At the r²SCAN level, Fe2CoAl4 in I4/mmm shows a calculated band gap of 0.00 eV.